With r²SCAN and HSE06, we obtain for the lithium ruthenium fluoride LiRuF6 [R-3, No. 148] a highest polar longitudinal optical phonon frequency of 729 cm-1.